LDA gives Al₂CuGaIr₂Ti₃ (space group Amm2) a density of states within about 0.4 eV of the Fermi energy of 0.521 states/eV per atom.
HSE12s gives La9Ga4 (space group I4/m) a density of states within about 0.4 eV of the Fermi energy of 0.789 states/eV per atom.
r2SCAN gives PS₉Se₂Ta₂W₄ (space group P1) (far pair) a density of states within about 0.4 eV of the Fermi energy of 0.420 states/eV per atom.
PBEsol gives a palladium-for-platinum substitution (Pd_{Pt}) (site 1 of 5) in InPt₁₂Sn₃ (space group P4/mmm) (1 in 24) a density of states within about 0.4 eV of the Fermi energy of 0.424 states/eV per atom.
HISS+SOC predicts that Al₂NbTi (space group P4/mmm) has a density of states within about 0.4 eV of the Fermi energy of 0.404 states/eV per atom.
r²SCAN+SOC gives a neutral gallium antisite on the iridium site (Ga_{Ir}) (8-fold site) in Ga₂Ir₃La₃ (space group P2₁/m) (32-atom cell) a density of states within about 0.4 eV of the Fermi energy of 0.628 states/eV per atom.
PBEsol gives Zr substituting for Hf in HfPd6Al (space group P4/mmm) (1 in 4) a density of states within about 0.4 eV of the Fermi energy of 0.464 states/eV per atom.
LDA gives Pt₃Se₅Te₃V (space group P3m1) a density of states within about 0.4 eV of the Fermi energy of 0.409 states/eV per atom, a spin polarisation in the vicinity of the Fermi level of 47.48 % and a maximum local spin moment of 1.527 μ_B.
vdW-DF-cx predicts that a neutral Mg-on-Bi antisite in Mg2Pd4AuBi (space group R-3m) (32-atom cell) has a density of states within about 0.4 eV of the Fermi energy of 0.403 states/eV per atom.
r²SCAN+SOC gives P substituting for Se in Pt3Bi2Se2 (space group I213) (1 in 8) a density of states within about 0.4 eV of the Fermi energy of 0.320 states/eV per atom.
AM05 gives Ti3AlN2 (space group P63/mmc) a density of states within about 0.4 eV of the Fermi energy of 0.466 states/eV per atom.
HSE06 gives NbSi (space group P2₁3) a density of states within about 0.4 eV of the Fermi energy of 0.331 states/eV per atom.
LDA gives γ'-CMo a density of states within about 0.4 eV of the Fermi energy of 0.401 states/eV per atom.
MGGAC predicts that Au₆Pd (space group P4/mmm) has a density of states within about 0.4 eV of the Fermi energy of 0.268 states/eV per atom.
r²SCAN+D3(BJ) gives a neutral vacancy on the selenium sublattice (V_{Se}) (site 4 of 5) in Pt₂Se₅Te₃Ti₂ (space group P3m1) (36-atom cell) a density of states within about 0.4 eV of the Fermi energy of 0.471 states/eV per atom, a spin polarisation in the vicinity of the Fermi level of 14.95 %, a total spin magnetic moment of the cell of 0.557 μ_B and a maximum local spin moment of 0.207 μ_B.
r²SCAN+rVV10 gives a neutral vacancy on the hafnium sublattice (V_{Hf}) (next to 2 B and 4 C) in BC₃Hf₄ (space group Pm-3m) (32-atom cell) a density of states within about 0.4 eV of the Fermi energy of 0.308 states/eV per atom.